Computed values

Si–Si bond breaking by F⁻ attack on Si(SiH3)F2-SiH3 in water (cluster model for Si), 2 additional explicit waters, etchant concentration 1 mol/L, associative mechanism, alternative to the lowest-energy path located by PBE0-D3(BJ)/SMD//B3LYP-D4 (remark: this method missed its lab check; rough, as a constrained structure stands in for a saddle) -> Gibbs energy barrier at 25 °C (largest rise from the reactants or any minimum reached first) 65.1 kJ/mol
(B, Ta) co-doped TiO2 in the α-PbO2 structure (1 B and 1 Ta on Ti sites per 16 f.u.), most stable configuration found, fully relaxed cell by LDA (remark: the same calculation in r2SCAN+rVV10 missed its lab check; the rutile cell can't hold a distortion that may lower it; these methods wrongly put other TiO2 phases below rutile; the α-PbO2-type cell's phonons weren't tested) -> energy relative to the rutile phase -12.8 meV per formula unit
bare MgO(100), O atom (bonded to H and C, and to Mg of the surface; donating an H bond to O) of intact adsorbed hexafluoroacetylacetone (enol), coverage 0.71 per nm² by r2SCAN ΔSCF on r2SCAN+rVV10 geometries (remark: not checked against measurements; at best metastable, as a reacted form is lower; a bond of the surface opens) -> core-level O 1s binding-energy shift (relative to O bonded to H and C in gaseous Hhfac) -3.51 eV, initial-state part of the O 1s shift (relative to O bonded to H and C in gaseous Hhfac) -2.59 eV, final-state (screening) part of the O 1s shift (relative to O bonded to H and C in gaseous Hhfac) -0.92 eV
decomposition of adsorbed CH3CHCHC to adsorbed CH2CHCHC and adsorbed H on the silicon-terminated (10-11) face of hexagonal MoSi2 by harmonic transition-state theory on r2SCAN+rVV10//rev-vdW-DF2 (remark: the same calculation in rev-vdW-DF2 missed its lab check on barriers) -> log10 of the forward rate constant in s⁻¹ (200 °C) -1.4, log10 of the forward rate constant in s⁻¹ (300 °C) 1.1, log10 of the forward rate constant in s⁻¹ (400 °C) 2.9, log10 of the backward rate constant in s⁻¹ (300 °C, per site at unit coverages) -0.1
BeTe (beryllium telluride) (space group F-43m, No. 216), (111) surface plane, one face of a slab cut with steps, 19.6 Å thick, lateral cell 8.01 by 8.01 Å, included angle 60°, Be lying 1.62 Å under that face's outermost atom by r2SCAN (remark: may depend on the slab's thickness) -> Bader charge 1.53 e, shortest Be-Te distance 2.387 Å
TaC (tantalum monocarbide) (space group Fm-3m, No. 225), isolated 1.93 nm thick (111) slab, 15 atomic layers thick, Ta-terminated top and bottom, current in the [10-1] direction at 300 K by PBEsol on rescaled r2SCAN geometries (remark: not checked against measurements) -> ballistic conductance per width (Fermi level shifted by -0.2 eV) 14.8 G₀/nm, ballistic conductance per width (Fermi level shifted by -0.1 eV) 15.4 G₀/nm, ballistic conductance per width (Fermi level shifted by +0.1 eV) 13.3 G₀/nm, ballistic conductance per width (Fermi level shifted by +0.2 eV) 13.8 G₀/nm
SiH2Cl2 adsorbed on Si-terminated TaSi2(10-12) precovered with 7.9 Br per nm², 1.53 nm² cell by r2SCAN+rVV10//rev-vdW-DF2 (remark: the same calculation in rev-vdW-DF2 missed its lab check on clean surfaces; the surface itself rearranges; an adsorbed state may be short-lived; it may split as it lands; the layer has a lower arrangement that the search missed; may include a further rebuilding of the surface) -> adsorption energy (negative if bound) -0.33 eV
AlCl2F* → AlCl2* + F* over the clean Al-terminated D023-ZrAl3(110) surface by harmonic transition-state theory on RPBE//rev-vdW-DF2 -> log10 of the forward rate constant in s⁻¹ (200 °C) 8.7, log10 of the forward rate constant in s⁻¹ (300 °C) 9.5, log10 of the forward rate constant in s⁻¹ (400 °C) 10.1, log10 of the backward rate constant in s⁻¹ (300 °C, per site at unit coverages) 10.7, log10 of the reaction probability per collision from the gas (300 °C) 0.0
F_O in amorphous Ga-Zn oxide (Ga:Zn = 1:5), O site with Ga–O = 1.82 Å and Zn–O = 1.94, 2.07, 2.11 Å before defect formation by HSE06 (remark: a learned potential made the glass; not checked against measurements; one site in one model) -> Fermi level, counted upwards from the conduction band minimum, at which the ion takes two electrons and parts into a neutral O vacancy and a distant ion (charge +1) 0.31 eV
amorphous InGaZnO4 with 6.9 OH per nm², band of the bend of OH bonded to Ga (the higher in wavenumber of 2 such; one mode per cell) at the reacting site before the step O-H* + O-AlCl2* → (O)2AlCl* + HCl (earlier: AlCl3 monomer binds at O-H and loses Cl as HCl), 1.2 nm² cell by r2SCAN+rVV10 (remark: such values missed their lab check in r2SCAN+rVV10; one small patch, and a learned potential made the glass; other bonds also changed, which the equation doesn't show) -> harmonic wavenumber 876 cm-1, harmonic wavenumber with D in place of H 634 cm-1
Si3H8* → SiH3SiHSiH3* + H* on Ru/Si-terminated CsCl-type RuSi(110) with 7.2 Cl/nm² preadsorbed, cell cross-section 0.97 nm^2 by r2SCAN+rVV10//rev-vdW-DF2 (remark: not checked against measurements; the surface itself rearranges; the layer rearranges into a higher form than its reference, and a lower one may exist; it may split as it lands; an adsorbate has partly split; an adsorbed state may be short-lived) -> reaction energy (each species adsorbed separately) 0.20 eV
SrTiO3-based perovskite alloy with 2 Ca on the Sr sublattice and 2 Hf on the Ti sublattice per 8 formula units, one special quasirandom structure, stress-free, space group P1, pseudo-cubic axes ordered a ≤ b ≤ c by PBEsol (remark: not checked against measurements; the perovskite cell's tilts and polarity may come from its cation order) -> largest deviation of a cell angle from 90° 0.1 degrees